Simulation summary

Calculations on Zn migration by the interstitial mechanism in HfN in Fm-3m with RPBE on r²SCAN geometries (remark: not checked against measurements) yield a migration energy for three-dimensional diffusion of 2.75 eV, a transition-state solution energy of Zn, highest saddle, vs. elemental bulk Zn of 10.66 eV, an E_int − E_min, with E_int for the true interstitial and E_min for the lowest-energy form, on a host site of 1.84 eV and a diffusion barrier between interstitial sites, excluding paths that rest on a host atom's site of 0.91 eV. With RPBE on r²SCAN geometries, we obtain for tantalum interstitial migration in MoSi2 (molybdenum disilicide) in No. 139 (remark: not checked against measurements) a migration barrier within the (001) plane of 1.59 eV, an upper bound on the migration barrier for three-dimensional diffusion of 3.31 eV, an E_int − E_min, with E_int for the true interstitial and E_min for the lowest-energy form, on a host site of 0.31 eV and a diffusion barrier between interstitial sites, excluding paths that rest on a host atom's site of 1.29 eV. Calculations on Cl migration by the interstitial mechanism in 3C-SiC in F-43m (path: the lowest for long-range travel, charge +1) with PBEsol (remark: not checked against measurements) yield a migration energy of 1.50 eV. With r2SCAN, we obtain for palladium diffusion via vacancies in TiAl3 (titanium trialuminide) in No. 139 (substitutional on the Al site, paired with V_Al) (remark: not checked against measurements; activation energies built on it missed their lab check) a migration barrier within the (001) plane of 1.46 eV, an upper bound on the migration barrier for three-dimensional diffusion of 1.65 eV and a highest transition-state energy among the impurity hops, referenced to the ground-state impurity–vacancy complex of 1.46 eV. With PBEsol, we obtain for lanthanum-vacancy-assisted migration of lanthanum-site boron in hexagonal lanthana (path: the lowest for long-range travel within one plane, charge -3) (remark: not checked against measurements) a migration energy of 1.52 eV. With PBEsol, we obtain for diffusion of the As interstitial or interstitialcy along the Σ7 (321)[-111] symmetric tilt grain boundary in diamond-cubic Si (defect charge state 0) (remark: not checked against measurements) a barrier height for diffusive migration along [-111] of 1.77 eV, a barrier height for diffusive migration along [1-45] of 1.77 eV, a lowest-direction migration energy relative to bulk of 1.53 eV and a migration barrier in the easiest direction minus the bulk's, plus the segregation energy of -1.30 eV. With PBEsol, we obtain for Ni_{i} in Al3Ni2 in No. 164 (remark: the same calculation in r2SCAN missed its lab check on diffusion in compounds) an activation energy for migration within the ab plane of 2.48 eV and a Q⊥c (formation plus migration), stoichiometric crystal at 300 °C of 3.01 eV. With RPBE, we obtain for diffusion of the pair of substitutional Fe and a vacancy on Ti sites along the Σ5 (310)[001] symmetric tilt grain boundary in rock-salt TiN (remark: not checked against measurements) a barrier height for diffusive migration along [001] of 2.77 eV, a barrier height for diffusive migration along [1-30] of 2.74 eV, a lowest-direction migration energy relative to bulk of -0.03 eV and a migration barrier in the easiest direction minus the bulk's, plus the segregation energy of -1.15 eV. With RPBE on r²SCAN geometries, we obtain for Mo migration by the interstitial mechanism in TaSi2 in P6222 (remark: not checked against measurements) a migration energy for three-dimensional diffusion of 1.14 eV and a transition-state solution energy of Mo, highest saddle, vs. elemental bulk Mo of 5.85 eV. With PBEsol, we obtain for beryllium interstitial migration in cubic indium(III) oxide (path: the lowest for long-range travel, charge +2) (remark: not checked against measurements) a migration energy of 1.53 eV. Calculations on sodium interstitial migration in ordered Hf0.5Zr0.5O2 in No. 7 (an ordered alloy, path: the lowest for long-range travel along one line, charge +1) with HSE06 (remark: not checked against measurements) yield a migration energy of 2.21 eV. With RPBE, we obtain for Ni vacancy in Ni5Al3 in Cmmm (with the a axis shorter than b) (remark: the same calculation in r2SCAN missed its lab check on diffusion in compounds) a migration energy along the c axis of 1.67 eV and an activation energy for diffusion along c (formation + migration), stoichiometric crystal at 300 °C of 2.61 eV. With r2SCAN, we obtain for copper interstitial migration in 3C-gallium(III) phosphide (path: the lowest for long-range travel, charge +1) (remark: not checked against measurements) a migration energy of 0.48 eV, a migration volume ΔV_m = ∂E_m/∂P of -0.5 Å^3, a strain derivative of the migration barrier for biaxial strain in the (001) plane (tensile positive) of 3 meV/%, a lowest (signed) strain coefficient of the migration energy among orientations, under uniaxial tension along [110] of -3 meV/% and a max. dE_m/dε over orientations (uniaxial stress ∥ [110], tensile ε > 0) of 7 meV/%. Calculations on gallium interstitial migration in tetragonal rutile stannic oxide (path: the lowest for long-range travel along one line, charge +3) with r2SCAN (remark: not checked against measurements) yield a migration energy of 0.12 eV, a migration volume ΔV_m = ∂E_m/∂P of 2.2 Å^3, a strain derivative of the migration barrier for biaxial strain in the (001) plane (tensile positive) of -20 meV/% and a change in migration barrier per unit tensile strain, uniaxial stress along [100] of -4 meV/%. Calculations on diffusion of the Co vacancy in bulk fluorite CoSi2 with PBEsol (remark: not checked against measurements) yield an E_m of 2.56 eV. With HSE06, we obtain for sodium interstitial migration in wurtzite aluminum nitride in No. 186 (path: the lowest for long-range travel within one plane, charge +1) (remark: depends on the cell's size; not checked against measurements) a migration energy of 1.42 eV, a migration volume ΔV_m = ∂E_m/∂P of 4.2 Å^3, a strain derivative of the migration barrier for biaxial strain in the (001) plane (tensile positive) of 106 meV/%, a lowest (signed) strain coefficient of the migration energy among orientations, under uniaxial tension along [100] of 37 meV/% and a max. dE_m/dε over orientations (uniaxial stress ∥ [100], tensile ε > 0) of 39 meV/%. Calculations on diffusion of the Ru vacancy in bulk CsCl-type RuAl with PBEsol (remark: not checked against measurements) yield an E_m of 2.19 eV. With HSE06 on r²SCAN geometries, we obtain for molybdenum interstitial migration in Ti2CN in No. 141 (ordered phase of the alloy) (remark: not checked against measurements; a hybrid on so coarse a k-mesh is unreliable in a metal) a migration barrier within the (001) plane of 1.14 eV. With RPBE, we obtain for the Al adatom on Al-terminated D023 Al3Zr(001) (unreconstructed surface, lowest-energy termination) (remark: the same calculation in r2SCAN missed its lab check on pure metals' adatoms; this ideal face wouldn't be stable in equilibrium) a migration energy of 0.48 eV and a migration barrier counted from the lowest metastable state on its path of 0.18 eV. With r2SCAN, we obtain for V_{Si} in Mo3Si (trimolybdenum silicide) in No. 223 (remark: this method missed its lab check on diffusion in compounds) a migration energy of 4.62 eV, a Q (formation plus migration), stoichiometric crystal at 300 °C of 7.64 eV and an E_m relative to the lowest metastable minimum on the path of 3.76 eV. With RPBE, we obtain for diffusion of the Al self-interstitial along the coincidence interface of RuAl(110) with Ta-terminated WC-type TaN(0001) (matched at 6:10 surface cells, rotated by 24.7°, TaN strained by 1.6% and -0.5%) (remark: the same calculation in r2SCAN missed its lab check; an idealized interface) a barrier height for diffusive migration along [001] of 1.24 eV and a barrier height for diffusive migration along [1-10] of 1.24 eV. Calculations on the Ni monovacancy on the Si termination of MnP-type NiSi(011) (unreconstructed surface, lowest-energy termination) with PBEsol (remark: the same calculation in r2SCAN missed its lab check on pure metals' adatoms; a lower path may exist) yield an E_m∥, migration barrier in the [100] direction of 1.15 eV and a Q_∥ (E_f + E_m) for diffusion parallel to [100], stoichiometric crystal at 300 °C of 1.90 eV. Calculations on helium interstitial migration in Cu (copper) in No. 225 (path: the lowest for long-range travel) with r2SCAN yield a migration energy of 0.09 eV. Calculations on copper interstitial migration in Ti5Si3 (pentatitanium trisilicide) in No. 193 with optB86b-vdW on r²SCAN geometries (remark: not checked against measurements) yield an energy barrier for migration parallel to [001] of 0.22 eV, a migration energy for three-dimensional diffusion of 2.75 eV and a transition-state solution energy of Cu, highest saddle, vs. elemental bulk Cu of 1.40 eV. Calculations on diffusion of the interstitial C in bulk Al3Sc with RPBE (remark: the same calculation in r2SCAN missed its lab check) yield an E_m of 1.75 eV. With RPBE, we obtain for the Pd adatom on the Fe2P-type Pd2Si(11-20) surface with Pd termination (unreconstructed surface, lowest-energy termination) (remark: the same calculation in r2SCAN missed its lab check on pure metals' adatoms; a lower path may exist; this ideal face wouldn't be stable in equilibrium; the crystal distorts easily, so it may depend on the cell) a migration barrier perpendicular to [001] of 1.06 eV. With PBEsol, we obtain for the La vacancy on the La-terminated C15-Al2La(111) surface (ideal bulk termination) (remark: the same calculation in r2SCAN missed its lab check on pure metals' adatoms; another, rearranged cut of this plane is lower; this ideal face wouldn't be stable in equilibrium) a migration energy of 0.90 eV and a total activation energy of diffusion (E_form + E_mig), stoichiometric crystal at 300 °C of 1.06 eV. Calculations on the Al adatom on Al-terminated D019 Al3Y(10-11) (unreconstructed surface, lowest-energy termination) with PBEsol (remark: the same calculation in r2SCAN missed its lab check on pure metals' adatoms; this ideal face wouldn't be stable in equilibrium) yield an E_m∥, migration barrier in the [010] direction of 0.75 eV, a Q_∥ (E_f + E_m) for diffusion parallel to [010], stoichiometric crystal at 300 °C of 0.93 eV, a migration barrier perpendicular to [010] of 0.87 eV and an activation energy for diffusion perpendicular to [010] (formation + migration), stoichiometric crystal at 300 °C of 1.04 eV. Calculations on grain-boundary diffusion of Al vacancies along the Σ3 (111)[1-10] symmetric tilt boundary of CsCl-type IrAl with r2SCAN (remark: not checked against measurements) yield a barrier height for diffusive migration along [1-10] of 0.91 eV, a barrier height for diffusive migration along [11-2] of 0.91 eV, a lowest-direction migration energy relative to bulk of -1.59 eV and a migration barrier in the easiest direction minus the bulk's, plus the segregation energy of 0.24 eV. With RPBE, we obtain for the hafnium adatom on the mixed aluminum–hafnium termination of CrB-type HfAl(111) (unreconstructed surface, lowest-energy termination) (remark: the same calculation in r2SCAN missed its lab check on pure metals' adatoms; its lowest form is Hf on Al's site plus Al adatom; a lower path may exist; uses lower magnetic states in which it wasn't relaxed) a migration barrier perpendicular to [10-1] of 1.56 eV, an activation energy for diffusion perpendicular to [10-1] (formation + migration), stoichiometric crystal at 300 °C of 2.65 eV, a migration barrier across [10-1] relative to the lowest metastable state on the path of 1.35 eV and a TS energy across [10-1] relative to the unreconstructed defect of 1.35 eV. With optB86b-vdW on r²SCAN geometries, we obtain for aluminum diffusion via vacancies in NiAl (nickel monoaluminide) in No. 221 (self-diffusion) (remark: not checked against measurements; an upper bound; activation energies built on it missed their lab check) a migration energy for three-dimensional diffusion of 1.77 eV. With PBEsol, we obtain for diffusion of the Si self-interstitial in bulk C54 TiSi2 (remark: the same calculation in r2SCAN missed its lab check) an E_m of 0.10 eV.